First-principles data

Within DFT-PBEsol, the Σ97 (5 5 12)[1-10] symmetric tilt grain boundary in bcc Mo (remark: the same calculation in r2SCAN missed its lab check) is found to have an E$_{GB}$ of 1.604 J m-2.
Within RPBE, the (20-23)[1-210] symmetric tilt grain boundary in hcp Re (remark: the same calculation in r2SCAN missed its lab check) is found to have an E$_{GB}$ of 1.433 J m-2.
Within DFT (r2SCAN), the twin boundary in NiSi (MnP-type, twin plane (212)) (remark: not checked against measurements) is found to have an E$_{GB}$ of 1.062 J m-2 and an interface excess volume per area of 0.22 Å.
Within DFT (r2SCAN), the Σ73 (11 -3 4)[11-2] symmetric tilt grain boundary in bcc W (remark: this method missed its lab check) is found to have an E$_{GB}$ of 2.759 J m-2 and an interface excess volume per area of 0.31 Å.